At the r2SCAN+rVV10 with HSE06 band edges level, trigonal SiO2(01-11) contacted by rhombohedral PtCoO2(0001) (remark: this method failed a lab check: a barrier's change between two metals on one substrate) shows an n-type barrier height of 3.51 eV and a p-type barrier height of 4.36 eV.
At the r2SCAN+rVV10 with HSE06 band edges level, orthorhombic MoO3(100) contacted by hexagonal Ti2AlC(0001) (remark: this method failed a lab check: a barrier's change between two metals on one substrate) shows an n-type barrier height of 0.185 eV and a p-type barrier height of 3.02 eV.
According to r2SCAN+rVV10 with HSE06 band edges, CuPd(110)/rutile-type SnO2(110) has an n-type barrier height of 0.107 eV.
According to r2SCAN+rVV10 with HSE06 band edges, monoclinic ZrMo2O8(001) contacted by cubic NiAl(110) (remark: this method failed a lab check: a barrier's change between two metals on one substrate) has an n-type barrier height of 0.285 eV and a p-type barrier height of 4.04 eV.